amorphous Ga-Zn oxide (Ga:Zn = 2:1), O atom (bonded to 2 Ga and 1 Zn; 3.73 Å from the defect) at an O vacancy holding two H (charge +2; as one H on metal and a hydroxyl; the missing O was bonded to 2 Ga and 1 Zn; nearest metals Zn at 1.7 Å, Ga at 1.8 Å, Ga at 3.1 Å, Ga at 3.3 Å and Ga at 3.3 Å) by HSE06 on r²SCAN geometries (remark: such values missed their lab check; a learned potential made the glass; includes a lasting rearrangement of the glass) => nuclear quadrupole coupling constant C_Q of ¹⁷O 5.19 MHz
Ge(110), with one H on each top Ge atom, etch step (*Ge)(*GeH)Ge(OH)2 + H2O(g) → (*Ge)Ge(OH)3 + *GeH2 (H2O breaking the Ge-Ge chain bond; once the site has reacted with 1 H2O), 1.36 nm² cell by r²SCAN+rVV10 => Ge-O distance at the transition state (a bond that the reaction forms) 1.93 Å, Ge-H distance at the transition state (a bond that the reaction forms) 1.84 Å, scissile O–H bond length in the transition structure 1.16 angstrom, scissile Ge–Ge bond length in the transition-state geometry 3.70 angstrom, lower bound on the magnitude of the TS imaginary frequency 344 cm^-1
fluorinated wurtzite ZnO(10-10), with 11.9 F per nm², intact adsorbed RuO4, coverage 0.75 per nm² by r²SCAN on r²SCAN+rVV10 geometries (remark: the surface is metastable, as it has a lower form) => vacuum-level shift upon adsorption (vs. the adsorbate-free surface) -0.30 eV
bixbyite In2O3, Co(In), on In bonded to 6 O at 2.18 Å on average, magnetization 1 μB per cell at charge +1 and 2 μB per cell at charge 0, not the lowest-energy form at charge 0 by HISS (remark: a lower electronic state was found; the host also self-traps holes; such barriers missed their lab check, and real ones can be far lower) => E_b,p (classical, CC diagram, q = 0 before capture) 0.02 eV, activation barrier for capture of a hole at charge 0, Marcus model 0.01 eV
GaAs, V(Ga)–B(Ga) pair, charge -2, spin 1/2, about Cs symmetry, nucleus: As with 1 B at 2.13 Å and 2 Ga at 2.50 Å, with the most spin by PBEsol on HSE06 geometries (remark: the isotropic part lacks core polarization; in a test radical the isotropic part was over 25% off the all-electron value) => ⁷⁵As isotropic hyperfine coupling constant a_iso 196 MHz, ⁷⁵As anisotropic hyperfine constant b (A∥ = a + 2b) 129 MHz
clean Al(111) single-crystal surface, ordered monolayer of the phosphonic acid C18H39O3P (R-PO(OH)2 → RPO3H* + ½ H2, R = octadecyl) by r²SCAN+rVV10 on rev-vdW-DF2 geometries (remark: this kind of calculation missed its lab check) => most favourable monolayer density in terms of energy per molecule (of 3.63, 4.15 and 4.84) 3.63 molecules/nm²
CH3CH2OH* dissociation to CH2CH2OH* and H* on the Ir(111) surface with 1.9 preadsorbed EtCp ligands per nm², simulation cell of 1.61 nm² in the surface plane by rev-vdW-DF2 (remark: this method missed its lab check on clean surfaces' barriers) => forward barrier E_a,fwd, referenced to the adsorbed reactant 0.86 eV, reverse reaction barrier with respect to separately adsorbed products 0.84 eV
amorphous mixed oxide of indium, gallium and zinc in the atomic proportions 2:1:3, O atom (neighbours Ga at 1.88 Å (which has 4 O), In at 2.18 Å (5 O), In at 2.25 Å (4 O), In at 2.34 Å (5 O); 2.6 Å from the defect) at an O vacancy (charge 0; the missing O was bonded to 3 In; nearest metals In at 1.9 Å, In at 2.0 Å, In at 2.6 Å, Ga at 2.7 Å and Ga at 3.2 Å) by r²SCAN (remark: such values missed their lab check; a learned potential made the glass) => nuclear quadrupole coupling constant C_Q of ¹⁷O 3.12 MHz, quadrupolar asymmetry parameter η_Q 0.55
tetragonal Nb4N3 in I4/mmm, Na(Nb), energetically preferred site among the inequivalent ones by r²SCAN => net Bader charge of sodium 0.81 e, local magnetic moment on Na 0 μB, V_rel 0.8 Å³, nearest Na–N separation 2.25 angstrom
HfO2(001) (monoclinic, hydroxylated, bridging OH at 7.6 nm⁻²), C atom (in C2H5Zn; bonded to 2 H, C and Zn) of the adsorbed product of the step O-H* + ZnEt2 → O-ZnEt* + C2H6, surface concentration Γ = 0.95 nm⁻² by HSE06 ΔSCF on r²SCAN+rVV10 geometries (remark: not checked against measurements; the product may have lower forms) => C 1s core-level shift vs. C bonded to 2 H, C and Zn in gas-phase ZnEt2 -1.04 eV
amorphous Al2O3 on amorphous InGa3Zn2O8, O atom (bonded to 3 Al at 1.77 to 1.85 Å; 3.2 Å from the defect's centre; 3.5 Å into the amorphous Al2O3 from the interface) at an O vacancy (charge +2; 1.2 Å into the amorphous Al2O3 from the interface) in a stack by PBEsol ΔSCF on HSE06 geometries (remark: atoms' shifts narrowly missed their lab check; one small model of the interface; includes a wider rearrangement of the stack; atoms move off their sites) => O 1s BE shift (reference: mean peak position inside the amorphous Al2O3, defect absent) 0.73 eV, initial-state contribution to the O 1s core-level shift relative to the mean line position inside defect-free amorphous Al2O3 0.72 eV, O 1s CLS, screening part (ref. mean line inside defect-free a-Al2O3) 0.01 eV
amorphous indium gallium oxide with an atomic In:Ga ratio of 1:1, In atom (with a share of the trapped electrons; neighbours O at 2.08, 2.10, 2.15 and 2.20 Å; nearest metal In at 2.77 Å; 2.77 Å from the defect) at interstitial H (charge -1; as a hydroxyl; nearest metals Ga at 2.5 Å, In at 2.5 Å, In at 2.7 Å, In at 2.7 Å and In at 2.8 Å) by LAK ΔSCF on r²SCAN geometries (remark: not checked against measurements; a learned potential made the glass; it may ionize in a larger cell; metals trap two of the electrons, and in HSE06 such forms are almost never as stable as charge +1; includes a lasting rearrangement of the glass; without the cell's charged background, about 0.2 eV higher per unit of positive charge) => In 3d core-level binding energy shift relative to the In average in the defect-free film -0.40 eV